DFT results

cuprous aluminum tetrabromide (space group I$\bar{4}$); SOGGA; ΔH$_f$ -0.93 eV per atom
Se$_6$TaZr$_2$ (space group P$\bar{3}$m1); HSE06+D3(BJ); ΔH$_f$ -1.29 eV per atom